Simulation summary

Q: What does r2SCAN+rVV10 with HSE06 band edges give for a Ti2GaC(0001) contact on NdScO3(100) (remark: this method failed a lab check: a barrier's change between two metals on one substrate; 4f levels left out)?
A: The electron barrier is 1.30 eV and the hole barrier is 4.82 eV.

Q: What does r2SCAN with HSE06 band edges give for the LaSi/InAlP2(110) contact (remark: this method failed a lab check: a barrier's change between two contacts on one III–V crystal; this method failed a lab check: a barrier's change between two nitrides or other such compounds on Si or Ge)?
A: The electron barrier is 1.11 eV and the hole barrier is 1.13 eV.